Computed values

According to r2SCAN+rVV10, a Si atom (bonded to 2 H and 2 Cl, and to N of the surface) of intact adsorbed SiH2Cl2 on bare cubic TaN(100), distorted (coverage 0.65 per nm²) (remark: the thin slab distorts; the surface is metastable, as it has a lower form; at best metastable, as a reacted form is lower) has a bond length Si-H of 1.47 Å, a shortest bond length Si-Cl of 2.36 Å, a longest bond length Si-Cl of 2.37 Å, a bond length Si-N (to the surface) of 1.75 Å and a height above the adsorbate-free surface's top heavy atom of 2.1 Å.